With r2SCAN, we obtain for Sr3Tl5 (space group Cmcm) an unscreened free-carrier plasma energy ħω_p of 2.77 eV, a minimum unscreened plasma energy over polarizations of 2.56 eV, a lowest volume plasmon energy E_p of 9.91 eV, a LSPR quality factor −ε′/ε″ (λ = 633 nm) of 0.87, an absorptance averaged over the solar spectrum in the opaque limit of 31 % and a T_vis of a 10 nm film of 33 %.
Calculations on MgRuSn (space group Imma) with r2SCAN yield an unscreened free-carrier plasma energy ħω_p of 4.23 eV, a minimum unscreened plasma energy over polarizations of 3.63 eV, a lowest volume plasmon energy E_p of 15.34 eV, an absorptance averaged over the solar spectrum in the opaque limit of 47 %, a T_vis of a 10 nm film of 41 % and an energy width ΔE of the hyperbolic window of 0.00 eV.
With r2SCAN, we obtain for ThV2Al20 (space group Fd-3m) an unscreened free-carrier plasma energy ħω_p of 2.96 eV, a lowest volume plasmon energy E_p of 16.31 eV, a LSPR quality factor −ε′/ε″ (λ = 633 nm) of 0.60, an absorptance averaged over the solar spectrum in the opaque limit of 27 %, a T_vis of a 10 nm film of 16 % and a mean imaginary part of the interband dielectric function from 800 to 2500 nm of 92.
With r2SCAN, we obtain for HfTaMn (space group I4mm) an unscreened free-carrier plasma energy ħω_p of 4.77 eV, a minimum unscreened plasma energy over polarizations of 3.85 eV, a lowest volume plasmon energy E_p of 20.52 eV, an absorptance averaged over the solar spectrum in the opaque limit of 43 %, a T_vis of a 10 nm film of 16 % and an energy width ΔE of the hyperbolic window of 0.00 eV.
Calculations on ScNiSi2 (space group Cmcm) with r2SCAN yield an unscreened free-carrier plasma energy ħω_p of 4.59 eV, a minimum unscreened plasma energy over polarizations of 3.67 eV, a lowest volume plasmon energy E_p of 17.96 eV, an absorptance averaged over the solar spectrum in the opaque limit of 46 %, a T_vis of a 10 nm film of 24 % and an energy width ΔE of the hyperbolic window of 0.00 eV.
With r2SCAN, we obtain for V4Mo3Al (space group P4/mmm) an unscreened free-carrier plasma energy ħω_p of 4.07 eV, a minimum unscreened plasma energy over polarizations of 3.60 eV, a lowest volume plasmon energy E_p of 15.84 eV, a LSPR quality factor −ε′/ε″ (λ = 633 nm) of 0.15, an absorptance averaged over the solar spectrum in the opaque limit of 35 % and a T_vis of a 10 nm film of 16 %.
With r2SCAN, we obtain for Ba2CuGa5 (space group Cmcm) an unscreened free-carrier plasma energy ħω_p of 2.65 eV, a minimum unscreened plasma energy over polarizations of 1.90 eV, a lowest volume plasmon energy E_p of 11.13 eV, an absorptance averaged over the solar spectrum in the opaque limit of 47 %, a T_vis of a 10 nm film of 23 % and an energy width ΔE of the hyperbolic window of 0.00 eV.
Calculations on Y2SnSe (space group I4_1/amd) with r2SCAN+rVV10 yield an unscreened free-carrier plasma energy ħω_p of 2.14 eV, a lowest volume plasmon energy E_p of 15.16 eV, an absorptance averaged over the solar spectrum in the opaque limit of 58 %, a T_vis of a 10 nm film of 37 %, an energy width ΔE of the hyperbolic window of 0.00 eV and a mean imaginary part of the interband dielectric function from 800 to 2500 nm of 16.
Calculations on Ca6Ga2NF (space group Fm-3m) with r2SCAN yield an unscreened free-carrier plasma energy ħω_p of 3.60 eV, a lowest volume plasmon energy E_p of 1.24 eV, an extent of the optically clear region above the plasmon energy of 0.00 eV, an absorptance averaged over the solar spectrum in the opaque limit of 61 %, a T_vis of a 10 nm film of 51 % and a mean imaginary part of the interband dielectric function from 800 to 2500 nm of 1.6.
With r2SCAN, we obtain for CaMgAu2Al (space group I-4m2) an unscreened free-carrier plasma energy ħω_p of 5.99 eV, a minimum unscreened plasma energy over polarizations of 5.43 eV, a lowest volume plasmon energy E_p of 9.44 eV, a LSPR quality factor −ε′/ε″ (λ = 633 nm) of 2.0, an absorptance averaged over the solar spectrum in the opaque limit of 24 % and a T_vis of a 10 nm film of 38 %.
Calculations on WGa12Al6 (space group R-3) with r2SCAN yield an unscreened free-carrier plasma energy ħω_p of 4.85 eV, a minimum unscreened plasma energy over polarizations of 4.68 eV, a lowest volume plasmon energy E_p of 14.72 eV, a LSPR quality factor −ε′/ε″ (λ = 633 nm) of 0.47, an absorptance averaged over the solar spectrum in the opaque limit of 27 % and a T_vis of a 10 nm film of 11 %.
Calculations on Ni4In2N (space group I4/mmm) with r2SCAN yield an unscreened free-carrier plasma energy ħω_p of 3.81 eV, a minimum unscreened plasma energy over polarizations of 2.39 eV, a lowest volume plasmon energy E_p of 12.87 eV, a LSPR quality factor −ε′/ε″ (λ = 633 nm) of 0.12, an absorptance averaged over the solar spectrum in the opaque limit of 43 % and a T_vis of a 10 nm film of 35 %.
With r2SCAN, we obtain for Zr4Ir (space group I4/m) an unscreened free-carrier plasma energy ħω_p of 4.26 eV, a minimum unscreened plasma energy over polarizations of 3.75 eV, a lowest volume plasmon energy E_p of 17.09 eV, a LSPR quality factor −ε′/ε″ (λ = 633 nm) of 0.19, an absorptance averaged over the solar spectrum in the opaque limit of 37 % and a T_vis of a 10 nm film of 20 %.
Calculations on FeNiAl2 (space group P4/mmm) with r2SCAN yield an unscreened free-carrier plasma energy ħω_p of 3.58 eV, a minimum unscreened plasma energy over polarizations of 2.63 eV, a lowest volume plasmon energy E_p of 19.90 eV, a LSPR quality factor −ε′/ε″ (λ = 633 nm) of 0.06, an absorptance averaged over the solar spectrum in the opaque limit of 47 % and a T_vis of a 10 nm film of 31 %.
Calculations on Nb4AuSnB2 (space group P-6m2) with r2SCAN yield an unscreened free-carrier plasma energy ħω_p of 3.29 eV, a minimum unscreened plasma energy over polarizations of 2.19 eV, a lowest volume plasmon energy E_p of 18.21 eV, an absorptance averaged over the solar spectrum in the opaque limit of 44 %, a T_vis of a 10 nm film of 24 % and an energy width ΔE of the hyperbolic window of 0.00 eV.
Calculations on Rh3Al (space group P6_3/mmc) with r2SCAN yield an unscreened free-carrier plasma energy ħω_p of 3.81 eV, a minimum unscreened plasma energy over polarizations of 3.70 eV, a lowest volume plasmon energy E_p of 21.39 eV, a LSPR quality factor −ε′/ε″ (λ = 633 nm) of 0.46, an absorptance averaged over the solar spectrum in the opaque limit of 31 % and a T_vis of a 10 nm film of 16 %.
Calculations on MgZn2Sb2 (space group P-3m1) with r2SCAN yield an unscreened free-carrier plasma energy ħω_p of 1.87 eV, a minimum unscreened plasma energy over polarizations of 1.78 eV, a lowest volume plasmon energy E_p of 13.91 eV, an absorptance averaged over the solar spectrum in the opaque limit of 55 %, a T_vis of a 10 nm film of 20 % and an energy width ΔE of the hyperbolic window of 0.00 eV.
Calculations on Ag5Zn2Al2 (space group P-1) with r2SCAN yield an unscreened free-carrier plasma energy ħω_p of 6.68 eV, a minimum unscreened plasma energy over polarizations of 6.37 eV, a lowest volume plasmon energy E_p of 9.66 eV, a LSPR quality factor −ε′/ε″ (λ = 633 nm) of 0.66, an absorptance averaged over the solar spectrum in the opaque limit of 25 % and a T_vis of a 10 nm film of 22 %.
Calculations on Ti9C2O4 (space group P-3c1) with r2SCAN yield an unscreened free-carrier plasma energy ħω_p of 2.53 eV, a lowest volume plasmon energy E_p of 14.14 eV, an absorptance averaged over the solar spectrum in the opaque limit of 45 %, a T_vis of a 10 nm film of 26 %, an energy width ΔE of the hyperbolic window of 0.00 eV and a mean imaginary part of the interband dielectric function from 800 to 2500 nm of 34.
Calculations on GeNb4Se8 (space group P6_3/mmc) with r2SCAN yield an unscreened free-carrier plasma energy ħω_p of 1.34 eV, a minimum unscreened plasma energy over polarizations of 0.80 eV, a lowest volume plasmon energy E_p of 0.90 eV, an extent of the optically clear region above the plasmon energy of 0.00 eV, an absorptance averaged over the solar spectrum in the opaque limit of 64 % and a T_vis of a 10 nm film of 41 %.
With r2SCAN, we obtain for La8PdAg2 (space group C2/m) an unscreened free-carrier plasma energy ħω_p of 2.32 eV, a minimum unscreened plasma energy over polarizations of 2.09 eV, a lowest volume plasmon energy E_p of 11.00 eV, a LSPR quality factor −ε′/ε″ (λ = 633 nm) of 0.62, an absorptance averaged over the solar spectrum in the opaque limit of 34 % and a T_vis of a 10 nm film of 25 %.
With r2SCAN, we obtain for ScMgIr2 (space group P4/mmm) an unscreened free-carrier plasma energy ħω_p of 6.77 eV, a minimum unscreened plasma energy over polarizations of 6.67 eV, a lowest volume plasmon energy E_p of 14.68 eV, a LSPR quality factor −ε′/ε″ (λ = 633 nm) of 0.05, an absorptance averaged over the solar spectrum in the opaque limit of 37 % and a T_vis of a 10 nm film of 25 %.
Calculations on Pd3AgAu2 (space group Cmmm) with r2SCAN yield an unscreened free-carrier plasma energy ħω_p of 6.07 eV, a minimum unscreened plasma energy over polarizations of 5.71 eV, a LSPR quality factor −ε′/ε″ (λ = 633 nm) of 0.44, an absorptance averaged over the solar spectrum in the opaque limit of 35 %, a T_vis of a 10 nm film of 30 % and an energy width ΔE of the hyperbolic window of 0.00 eV.
Calculations on Zn5Ga7 (space group C2/m) with r2SCAN yield an unscreened free-carrier plasma energy ħω_p of 7.16 eV, a minimum unscreened plasma energy over polarizations of 5.40 eV, a lowest volume plasmon energy E_p of 13.26 eV, a LSPR quality factor −ε′/ε″ (λ = 633 nm) of 1.2, an absorptance averaged over the solar spectrum in the opaque limit of 16 % and a T_vis of a 10 nm film of 10 %.
With r2SCAN, we obtain for YCo3C (space group Pm-3m) an unscreened free-carrier plasma energy ħω_p of 2.92 eV, a lowest volume plasmon energy E_p of 14.94 eV, an absorptance averaged over the solar spectrum in the opaque limit of 53 %, a T_vis of a 10 nm film of 24 % and a mean imaginary part of the interband dielectric function from 800 to 2500 nm of 16.
With r2SCAN, we obtain for CaMgAg4 (space group P6/mmm) an unscreened free-carrier plasma energy ħω_p of 7.10 eV, a minimum unscreened plasma energy over polarizations of 5.64 eV, a lowest volume plasmon energy E_p of 8.37 eV, a LSPR quality factor −ε′/ε″ (λ = 633 nm) of 2.1, an absorptance averaged over the solar spectrum in the opaque limit of 17 % and a T_vis of a 10 nm film of 41 %.
Calculations on SrLa2Au3 (space group P4/mmm) with r2SCAN yield an unscreened free-carrier plasma energy ħω_p of 4.63 eV, a minimum unscreened plasma energy over polarizations of 3.70 eV, a lowest volume plasmon energy E_p of 11.48 eV, a LSPR quality factor −ε′/ε″ (λ = 633 nm) of 0.54, an absorptance averaged over the solar spectrum in the opaque limit of 38 % and a T_vis of a 10 nm film of 45 %.
Calculations on Y2Zn2Sn (space group Cmmm) with r2SCAN yield an unscreened free-carrier plasma energy ħω_p of 4.23 eV, a minimum unscreened plasma energy over polarizations of 3.25 eV, a lowest volume plasmon energy E_p of 13.64 eV, a LSPR quality factor −ε′/ε″ (λ = 633 nm) of 0.02, an absorptance averaged over the solar spectrum in the opaque limit of 45 % and a T_vis of a 10 nm film of 28 %.
Calculations on La2MnZnN (space group P4/mmm) with r2SCAN yield an unscreened free-carrier plasma energy ħω_p of 2.78 eV, a minimum unscreened plasma energy over polarizations of 2.46 eV, a lowest volume plasmon energy E_p of 11.91 eV, a LSPR quality factor −ε′/ε″ (λ = 633 nm) of 0.21, an absorptance averaged over the solar spectrum in the opaque limit of 42 % and a T_vis of a 10 nm film of 31 %.
With r2SCAN, we obtain for SrCa2RhIn (space group P4/mmm) an unscreened free-carrier plasma energy ħω_p of 3.37 eV, a minimum unscreened plasma energy over polarizations of 2.95 eV, a lowest volume plasmon energy E_p of 9.84 eV, a LSPR quality factor −ε′/ε″ (λ = 633 nm) of 0.02, an absorptance averaged over the solar spectrum in the opaque limit of 51 % and a T_vis of a 10 nm film of 42 %.
With r2SCAN, we obtain for Y2Sc (space group R3m) an unscreened free-carrier plasma energy ħω_p of 2.53 eV, a minimum unscreened plasma energy over polarizations of 1.48 eV, a lowest volume plasmon energy E_p of 12.12 eV, a LSPR quality factor −ε′/ε″ (λ = 633 nm) of 0.12, an absorptance averaged over the solar spectrum in the opaque limit of 44 % and a T_vis of a 10 nm film of 26 %.
Calculations on La2AgGa3 (space group Fmmm) with r2SCAN yield an unscreened free-carrier plasma energy ħω_p of 2.83 eV, a minimum unscreened plasma energy over polarizations of 2.57 eV, a lowest volume plasmon energy E_p of 12.76 eV, an absorptance averaged over the solar spectrum in the opaque limit of 48 %, a T_vis of a 10 nm film of 30 % and an energy width ΔE of the hyperbolic window of 0.00 eV.